Computed values

Ce-doped ZnO (P63mc, 2.08% of Zn sites substituted, 8.8×10²⁰ cm⁻³), periodic array of neutral dopants, at the undoped r2SCAN lattice, site symmetry m, no spin-orbit coupling / r2SCAN (remark: not checked against measurements; another form is close in energy, and other methods may prefer it; the relaxation didn't fully converge) / Ce-projected weight of the conduction-band edge 1.1 % / conduction band edge spin splitting (minority minus majority) 0.007 eV
Cr at the coincidence interface of Rh(111) with β-Si3N4(0001), substituting on the most compressed Rh site, one solute atom per 1.56 nm², matched at 25:3 surface cells, rotated by 30°, Si3N4 strained by 2% and 2% / r2SCAN (remark: not checked against measurements; an idealized interface, with no sites tried inside the Si3N4) / impurity segregation energy with respect to the substitutional position in bulk Rh (negative = attractive) -0.23 eV
(2×1)-reconstructed Si(100) surface with each dimer atom capped by one F, surface F atom (bonded to Si, and to Al of the adsorbate; 0.1 Å above the adsorbate-free surface's top heavy atom) beside intact adsorbed AlCl3, coverage 0.85 per nm² / r2SCAN on r2SCAN+rVV10 geometries (remark: at best metastable, as a reacted form is lower) / Q_Bader of F (ground state) -0.91 e / Q_Bader of F (final state, incl. core-hole charge) -0.12 e
polar orthorhombic (Pca21) ZrO2 with Si on 3.12% of the cation sites and Ti on 3.12% of the cation sites, stress-free, one quasi-random Zr30SiTiO64 cell / r2SCAN (remark: not checked against measurements; the polar phase is strongly distorted) / lattice constant a 5.302 Å / b lattice parameter 5.072 Å / c-axis lattice constant 5.085 Å
Pca2₁ HfO₂ with 3.12% Mg on cation sites, compensated by vacancies on 1.56% of O sites, (001) film at +2% biaxial strain, one quasi-random Hf31MgO63 cell, uniform polarization reversal with oxygen crossing the cation planes, through Pbcm / LDA (remark: the same calculation in r2SCAN+rVV10 missed its lab check; real films switch at far lower fields) / forward-switching intrinsic Ec, from the steepest gradient of the energy–polarization path 16.8 MV/cm / ideal coercive field from the steepest point of the switching energy profile, backward 16.9 MV/cm
amorphous oxide with a metal composition of In:Ga:Zn = 3:2:1, Ga atom (neighbours O at 1.84, 1.90, 1.93 and 1.95 Å; H at 1.69 Å; nearest metal Zn at 2.93 Å; 1.69 Å from the defect) at an O vacancy with one H 6.8 Å away (charge +1; as H on metal; the missing O was bonded to 2 In, 1 Ga and 1 Zn; the metals nearest to the vacant site are Zn at 1.9 Å, In at 1.9 Å, Ga at 2.3 Å, In at 2.5 Å and In at 3.4 Å) / HSE06 on r2SCAN geometries (remark: such values missed their lab check; a learned potential made the glass; includes a lasting rearrangement of the glass) / ⁷¹Ga NMR quadrupolar coupling parameter C_Q -12.8 MHz / η (EFG) 0.73
amorphous InGaZnO₄, O atom (bonded to 1 In and 2 Ga; 2.92 Å from the defect) at an O vacancy holding one H (charge -1; as H on metal; the missing O was bonded to 1 Ga and 3 Zn; nearest metals Zn at 1.6 Å, Zn at 1.8 Å, Ga at 1.9 Å, Zn at 2.0 Å and In at 3.4 Å) / r2SCAN (remark: not checked against measurements; a learned potential made the glass; metals trap two of the electrons, and in HSE06 such forms are almost never as stable as charge +1; without the cell's charged background, about 0.2 eV higher per unit of positive charge; with the core hole its sign may differ) / initial-state ΔBE(O 1s) vs. the O mean in the defect-free film -0.28 eV / O 1s BE shift (initial state only, same atom, defective minus pristine) 0.02 eV
zircon-type ZrSiO₄, La_Zr–Va_O pair, charge +2, spin 1/2, about C1 symmetry, nucleus: La with 7 O at 2.28 to 2.44 Å, part of the defect, 4.85 Å from the atom with the most spin / HSE06 (remark: the defect's images may have set the spin's place) / integrated spin magnetization in the atom's Voronoi volume 0.004 electrons / p contribution to the site's PAW-sphere spin magnetisation 0.003 electrons
2H-aluminum nitride, Zn_Al–Va_N pair, charge +2, atom: Al with 4 N at 1.82 to 2.22 Å and 1 Al at 2.64 Å, 2.6 Å from the defect / r2SCAN / QTAIM atomic charge of Al in the ground state 2.38 e / Al Bader charge variation ΔQ with respect to the perfect lattice -0.03 e
TiAl3 (space group I4/mmm), Nb migration by the vacancy mechanism, starting from Nb on Al's site and a vacancy of Al, whose lowest pair has Nb moved to Ti's site / RPBE on r2SCAN geometries (remark: not checked against measurements; activation energies built on it missed their lab check) / barrier to migration parallel to the (001) plane 1.44 eV / upper bound on the barrier to 3D long-range migration, Em 1.93 eV / E_saddle,max (solute hops) − E_min (solute–vacancy pair) 1.44 eV
a single Al adatom on bare CoSi2(111), ending in a Si-Co-Si trilayer / transition-state theory on RPBE with r2SCAN+rVV10's prefactor (remark: the same calculation in r2SCAN+rVV10 missed its lab check on barriers) / adatom hop rate per path along the easy diffusion direction at 25 °C 0.00020 s⁻¹ / adatom hop rate per path along the easy diffusion direction at 100 °C 0.45 s⁻¹ / adatom hop rate per path along the easy diffusion direction at 250 °C 3100 s⁻¹ / adatom hop rate per path along the easy diffusion direction at 400 °C 410000 s⁻¹
amorphous SiO2 with 4.1 OH per nm², reaction O-H* + O-Al(OiPr)2* → (O)2Al(OiPr)* + iPrOH (later ligand exchange; following O-H* + Al(OiPr)3 → O-Al(OiPr)2* + iPrOH; the grafted Al is bonded to one O and one OH of the surface), 1.45 nm² cell / HSE06-D3(BJ)//r2SCAN+rVV10 (remark: r2SCAN+rVV10 missed its lab check on barriers; one patch of a glass that a learned potential made) / activation energy Ea 0.11 eV / reverse barrier from the adsorbed products 0.30 eV / overall activation energy (maximum energy increase from any state to any later state, including desorption) 1.91 eV
amorphous Ga₂O₃, Ga atom (bonded to 4 O; 3.84 Å from the defect) at an O vacancy holding one H (charge -1; as H on metal; the missing O was bonded to 3 Ga; nearest metals Ga at 1.7 Å, Ga at 1.9 Å, Ga at 2.1 Å, Ga at 3.1 Å and Ga at 3.3 Å) / r2SCAN (remark: such values missed their lab check; a learned potential made the glass; metals trap two of the electrons; includes a lasting rearrangement of the glass) / ⁷¹Ga NMR quadrupolar coupling parameter C_Q 22.8 MHz / η (EFG) 0.18
Os2Al3 (space group I4/mmm), free-standing 0.75 nm diameter [100] nanowire, 10 atoms per repeat, as Al6Os4 / r2SCAN (remark: not checked against measurements; magnetic here, unlike the bulk, perhaps spuriously) / energy ΔE above the bulk crystalline phase (T = 0 K) 1.162 eV per atom / surface excess energy based on nominal area at 0 K 2.55 J/m2
F-decorated V_N near the interface between SiO₂ and the polar GaN surfaces, 5.9 Å into the GaN from interface 2, the N face, (000-1), of GaN against SiO2 / r2SCAN (remark: one site in one model; the same calculation in HSE06 missed its lab check) / defect transition level (+2/0) above EV of GaN 2.10 eV
hydroxylated monoclinic ZrO2(-111), with 4.5 bridging OH per nm², C atom (bonded to 3 H and C; one of 3 alike) of intact adsorbed tBuCOOH, coverage 0.75 per nm² / r2SCAN ΔSCF on r2SCAN+rVV10 geometries (remark: its lab check passed, but had no case like this; at best metastable, as a reacted form is lower) / BE(C 1s) relative to E_vac of the surface prior to adsorption (single-line experimental calibration) 290.16 eV
reaction Ru(CH3NC(CH3)NCH2)(Me-amd)* → Ru(Me-amd)* + CH3NC(CH3)NCH2* on Ru(10-15), Me-amd: N,N'-dimethylacetamidinate / rev-vdW-DF2 / Ru-N bond length in the transition state (breaking bond) 2.71 Å / absolute value of the transition-state imaginary frequency, frozen slab 72 cm-1 / Bader charge on the adsorbate in the transition state (net) -0.86 e / zero-point vibrational energy correction to the forward reaction barrier -0.05 eV
isolated Ga atom dissolved in low-density a-SiO₂, mean over cells' lowest sites / r2SCAN (remark: not checked against measurements; the glass is a bond-switching model; inside a band) / double donor level (2+/1+) above Ev -0.29 eV
clean Ti(0001), C atom (in C2H6N; bonded to 3 H and N, and to 2 Ti of the surface) of reacted SiMe2(NMe2)2 (split into C4H10NSi (on Ti), 2 × H (on Ti) and C2H6N (on Ti)), coverage 0.84 per nm² / PBEsol ΔSCF on r2SCAN+rVV10 geometries (remark: not checked against measurements; other products may be lower) / work-function-corrected C 1s BE shift (adsorbate-free surface Φ added) relative to C bonded to 3 H and N in gas-phase Me2Si(NMe2)2 -0.61 eV
an O vacancy with added Cl near the interface of Al2O3 on As-terminated In0.5Ga0.5As(001), 1.0 Å into the amorphous Al2O3 from interface 1, the upper As-terminated (001) face of In0.5Ga0.5As against Al2O3 / HISS (remark: one site in one model; includes a wider rearrangement of the stack; the defect moves or rebonds away from this site; not checked against measurements) / Cl binding energy Eb (free-atom reference, positive if bound, EF at the In₀.₅Ga₀.₅As CBM) 2.00 eV
hexagonal gallium(III) nitride, B_Ga–Liᵢ pair, charge +1, Cs symmetry, local vibrational mode: the 7th highest of 9, in a phonon gap / r2SCAN (remark: its lab check passed, but had no case like this) / harmonic isotope shift for ⁷Li → ⁶Li substitution at the defect Li site 0.9 cm-1 / harmonic vibrational frequency shift on substituting ¹⁰B for the defect's ¹¹B 5.6 cm-1
interstitial hydrogen in amorphous indium tungsten zinc oxide (In:W:Zn = 3:1:2), Fermi level at the conduction band minimum, against ½H2 / DD-PBE0 (remark: a learned potential made the glass; the activation energy is too high, to judge by measurements on In-Ga-Zn oxides) / standard deviation over samples of the lowest formation energy plus long-range migration barrier, charge +1 0.05 eV
amorphous In-Zn oxide (In:Zn = 2:1), In atom (bonded to 6 O; 3.50 Å from the defect) at an O vacancy holding one H (charge -1; as H on metal; the missing O was bonded to 3 In; nearest metals In at 1.7 Å, In at 2.3 Å, In at 2.5 Å, In at 3.0 Å and In at 3.0 Å) / r2SCAN (remark: not checked against measurements; a learned potential made the glass; the structure isn't a minimum in HSE06; it may ionize in a larger cell; metals trap two of the electrons, and in HSE06 such forms are almost never as stable as charge +1; without the cell's charged background, about 0.2 eV higher per unit of positive charge; with the core hole its sign may differ) / initial-state ΔBE(In 1s) vs. the In mean in the defect-free film -0.14 eV / In 1s BE shift (initial state only, same atom, defective minus pristine) -0.11 eV
rutile SnO2 (space group P42/mnm), Bi on Sn's site, net spin 1 μB at charge 0 and 0 μB at charge -1 / HISS / mass-weighted structural difference ΔQ = (Σ mi ΔR_i²)^½ between charge states 0 and -1 1.37 amu^½ Å / largest single-atom relaxation between charge states 0 and -1 0.10 Å